DFT results

Compound, Case, Functional, Remark, Result
fluorite CaF2, C_F, r²SCAN, this charge state isn't settled, "nearest-neighbour distance d_NN of C (neighbour: F), charge +1 1.46 Å; displacement of C from the lattice site in charge state +1 0.35 Å; nearest-neighbour distance d_NN of C (neighbour: Ca), charge -1 2.36 Å; displacement of C from the lattice site in charge state -1 0.00 Å; nearest-neighbour distance d_NN of C (neighbour: Ca), charge -2 2.27 Å; displacement of C from the lattice site in charge state -2 0.00 Å"
beta-F3Y, C_i, HSE, this charge state isn't settled, "nearest-neighbour distance d_NN of C (neighbour: F), charge +4 1.29 Å; nearest-neighbour distance d_NN of C (neighbour: F), charge +2 1.38 Å; nearest-neighbour distance d_NN of C (neighbour: F), charge -1 1.47 Å; nearest-neighbour distance d_NN of C (neighbour: Y), charge -4 2.20 Å"